| Crystal | Space group | Case | Theory | Remark | Result |
|---|---|---|---|---|---|
| Hf₂O₆Zr | P-3m1 | - | RPBE | - | calculated smallest direct gap 3.757 eV |
| LiNaNb₂O₆ | R3 | +2% biaxial strain in the (0001) plane | PBE | - | mean electron effective mass 1.14 m_e |
| MoO3 | - | sheet, +2% biaxial strain in its plane | HSE06@PBE | - | electron affinity 5.94 eV |
| Sc2AlN3 | P-3m1 | P-3m1 order with 33% unlike pairs | rev-vdW-DF2 | - | calculated band gap 0.36 eV |
| AlB₂N₄Sc | P1 | P1 order with 56% unlike pairs | PBEsol | doubtful: the cells may differ in a second way, such as a distortion that only some of them made, so their differences needn't come from the stated change | density 2.871 g/cm³; mean distance to the nearest neighbour 1.578 Å; lattice constant a 5.853 Å; lattice constant b 7.240 Å; lattice constant c 7.286 Å |
| Al4SbPAs2 | Pm | -3% biaxial strain in the (001) plane | r2SCAN | - | volume 22.7 Å³/atom |
| magnesium telluride | P6₃mc | +3% uniaxial strain along [11-20] | PET-OMat-S (machine-learned potential) | - | energy relative to the unstrained cell 2.857 meV/atom; uniaxial stress, positive in tension 0.943 GPa |
| CoMn₂Nb₂O₈ | C2/c | - | PBE+U | - | lattice constant a 19.29 Å; lattice constant b 6.133 Å; lattice constant c 5.282 Å; β of the conventional cell 90.60 ° |